First-principles data

HSE06 + spin-orbit coupling run on Hg0.0625Cd0.75Mg0.1875Se0.3125Te0.6875/Hg0.4375Zn0.0625Mg0.5Se0.3125Te0.6875 on MgS0.125Te0.875(001) finished: Ec(Hg0.4375Zn0.0625Mg0.5Se0.3125Te0.6875) - Ec(Hg0.0625Cd0.75Mg0.1875Se0.3125Te0.6875) = -0.110 eV, Ev(Hg0.0625Cd0.75Mg0.1875Se0.3125Te0.6875) - Ev(Hg0.4375Zn0.0625Mg0.5Se0.3125Te0.6875) = 0.016 eV, computed Eg(Hg0.0625Cd0.75Mg0.1875Se0.3125Te0.6875) = 1.310 eV, computed Eg(Hg0.4375Zn0.0625Mg0.5Se0.3125Te0.6875) = 1.216 eV
HSE06 + spin-orbit coupling run on InAs0.8125P0.1875–In0.75Al0.0625Ga0.1875P heterointerface, pseudomorphic on InP(001) finished: Ec(In0.75Al0.0625Ga0.1875P) - Ec(InAs0.8125P0.1875) = 0.498 eV, Ev(InAs0.8125P0.1875) - Ev(In0.75Al0.0625Ga0.1875P) = 0.426 eV, computed Eg(InAs0.8125P0.1875) = 0.511 eV, computed Eg(In0.75Al0.0625Ga0.1875P) = 1.434 eV